First-principles data

With r²SCAN ΔSCF on r²SCAN+rVV10 geometries, we obtain for a Cl atom (bonded to Mo; one of 2 alike) of intact adsorbed MoO2Cl2 on AlN(0001) with three OH and one H₂O per four outermost Al atoms, one on each (at a coverage of 1.00/nm²) (remark: its lab check passed, but had no case like this; the slab has an unscreened polarization field; the surface is metastable, as it has a lower form; the slab's own field lowers the top's lines by roughly 0.55 eV against the substrate's; less sure, as electrons probably drifted into a level that the hole pulls down) a core-level Cl 2p3/2 binding energy (from the vacuum level of the adsorbate-free surface, calibrated to one measured line) of 203.85 eV.

Calculations on the reaction MoCp2Cl2* → MoCp2Cl* + Cl* on Mo(110) precovered with 9.1 NH per nm² (1.75 nm² cell) with harmonic transition-state theory on rev-vdW-DF2 (remark: this method missed its lab check on clean surfaces' barriers; the layer has a lower arrangement that the search missed; the layer rearranges into a higher form than its reference, and a lower one may exist; any barrier to entering the layer is left out; may be too fast, as any rise to the separated fragments isn't counted) yield a log10 of the reaction probability per collision from the gas (300 °C, if the layer doesn't block it) of 0.0.

Calculations on the Si_C-V_C complex in 4H-SiC (hk configuration on the C sublattice, M = 1 μB (q = +1) and 0 μB (q = 0), metastable geometry in the +1 charge state) with r²SCAN (remark: such energies were too low in their lab check) yield a vertical emission energy if radiative (electron capture at charge +1) of 1.10 eV, a vertical photoionization energy (electron release from charge 0) of 2.13 eV, a vertical emission energy if radiative (hole capture at charge 0) of 0.48 eV and a vertical photoionization energy (hole release from charge +1) of 1.51 eV.

With HSE, we obtain for Ru_Bi in ferroelectric SrBi₂Ta₂O₉ (chemical potentials referenced to the elemental phases) (remark: a hybrid suits this metal reservoir poorly; not checked against measurements) a formation energy with Fermi level in mid gap of 1.86 eV, a most stable charge with Fermi level in mid gap of 1 e, a formation energy with Fermi level at valence band top (charge +4) of -3.92 eV, a formation energy with Fermi level at valence band top (charge +3) of -3.13 eV, a formation energy with Fermi level at valence band top (charge +2) of -1.74 eV and a formation energy with Fermi level at valence band top (charge +1) of -0.02 eV.

Calculations on an N atom (bonded to 2 Si at 1.73 Å and 1 Ga at 1.94 Å; 2.6 Å from the defect's centre; 1.2 Å into the amorphous Si3N4 from the interface at the Ga face (0001) of GaN) at an N vacancy (charge 0; spin moment 1 μB; 3.4 Å into the amorphous Si3N4 from the interface at the Ga face (0001) of GaN) in a stack of Si₃N₄/GaN system (polar GaN orientations) with PBEsol ΔSCF on HSE06 geometries (remark: atoms' shifts narrowly missed their lab check; one small model of the interface; the mean of any spin-split line) yield a core-level N 1s binding-energy shift (relative to the same atom without the defect) of 0.15 eV.

With LDA, we obtain for rock salt ZnO with La on 8.33% of the cation sites and compensating vacancies on 4.17% of the cation sites (stress-free, one quasi-random Zn42La4O48 cell) (remark: the same calculation in r2SCAN+rVV10 missed its lab check) an energy relative to the wurtzite phase of 168.7 meV per formula unit.

With rev-vdW-DF2//r²SCAN+rVV10, we obtain for fluorinated anatase TiO2(101), with 5.2 terminal F and 5.2 bridging F per nm², after adsorbing 5.2 HF per nm² (1.16 nm² cell) (remark: a rebuilt layer, which a real surface needn't reach) a shift of the vacuum level from the unmodified surface (against the potential deep in the slab) of -0.40 eV.

Calculations on the B_Ga-Ga_As complex in zinc-blende GaAs (charge +1, spin 1/2, about Cs symmetry, nucleus: As with 4 Ga at 2.44 to 2.47 Å, 4.04 Å from the atom with the most spin, mean of 2 alike) with HSE (remark: probably depends on the cell's size; the isotropic part lacks core polarization; in a test radical the isotropic part was over 25% off the all-electron value) yield a principal ⁷⁵As hyperfine value (smallest in size) of 14.4 MHz, a principal ⁷⁵As hyperfine value (middle in size) of 16.8 MHz and a principal ⁷⁵As hyperfine value (largest in size) of 94.2 MHz.